Simulation summary

Na2CdSiS4 (space group I-4) | DFT-r2SCAN | energy above hull (E_hull): 20 meV atom⁻¹ | cohesive energy (E_coh): 3.54 eV atom⁻¹ | ρ: 2.71 g/cm³
KAgC2 (space group P4/mmm) | DFT-r2SCAN | energy above hull (E_hull): 346 meV atom⁻¹ | cohesive energy (E_coh): 4.42 eV atom⁻¹ | ρ: 2.97 g/cm³